At the DFT (PBEsol) level, Au substituting for Pt in PtAl5 in I4/mcm (1 in 4) (remark: doubtful) shows a density of states within about 0.4 eV of the Fermi level of 0.228 states/eV per atom.
At the DFT (r2SCAN) level, neutral V_{Sb} in orthorhombic MnSnSb2O8 in Cmmm (24-atom supercell) (remark: not the ground state) shows a density of states within about 0.4 eV of the Fermi level of 0.264 states/eV per atom, a spin polarisation near the Fermi level of 68.24 %, a net spin moment of the cell of 5 μB and a largest spin moment on one atom of 2.606 μB.
According to SG4, Pd substituting for Co in La6IrCo in R-3 (1 in 4) has a density of states within about 0.4 eV of the Fermi level of 1.205 states/eV per atom.
At the hybrid DFT (HSE06) level, W_{Mo} (3-fold site) in trigonal HfMoCN in P31m (sublattice concentration 1/9) shows a density of states within about 0.4 eV of the Fermi level of 0.316 states/eV per atom.
According to DFT (PBEsol), Ti_{Cr} in hexagonal WMoCrC3 in P-6 (sublattice concentration 1/6) has a density of states within about 0.4 eV of the Fermi level of 0.339 states/eV per atom.
At the DFT (LDA) level, cubic PdCu4In in F-43m shows a density of states within about 0.4 eV of the Fermi level of 0.364 states/eV per atom.
At the hybrid DFT (HSE06) level, trigonal Zr5Ge3O in P-31m shows a density of states within about 0.4 eV of the Fermi level of 0.337 states/eV per atom.
According to r2SCAN+SOC, neutral V_{Au} (next to 10 Au and 2 Pt) in orthorhombic PtAu3 in Pmmm (32-atom supercell) has a density of states within about 0.4 eV of the Fermi level of 0.452 states/eV per atom.
According to DFT (r2SCAN), neutral V_{Al} (next to 2 Al, 4 As and 2 Sb) in monoclinic Al2AsSb in Cm (32-atom supercell) has a density of states within about 0.4 eV of the Fermi level of 0.334 states/eV per atom.
At the DFT (r2SCAN) level, Ni2AuCu in I-4m2 shows a density of states within about 0.4 eV of the Fermi level of 0.874 states/eV per atom, a spin polarisation near the Fermi level of -64.03 % and a largest spin moment on one atom of 0.709 μB.
According to hybrid DFT (HSE06), hexagonal Sr7Ag3 in P63mc has a density of states within about 0.4 eV of the Fermi level of 0.729 states/eV per atom.
At the r2SCAN+rVV10 level, neutral C_{i} in tetragonal Mg2NiIn8 in P4/mmm (33-atom supercell) shows a density of states within about 0.4 eV of the Fermi level of 0.391 states/eV per atom.
According to DFT (r2SCAN), Mg_{Ti} in hexagonal ZrTi6Sb6 in P6/mmm (sublattice concentration 1/12) has a density of states within about 0.4 eV of the Fermi level of 0.515 states/eV per atom.
According to hybrid DFT (HSE06), Ge substituting for V in VCo3 in Pm-3m (1 in 8) has a density of states within about 0.4 eV of the Fermi level of 0.292 states/eV per atom.
At the r2SCAN+rVV10 level, Pt5Al in Cmmm shows a density of states within about 0.4 eV of the Fermi level of 0.684 states/eV per atom.
According to DFT (r2SCAN), Mg_{In} in rhombohedral Ag5In in R32 (sublattice concentration 1/4) (remark: doubtful) has a density of states within about 0.4 eV of the Fermi level of 0.247 states/eV per atom.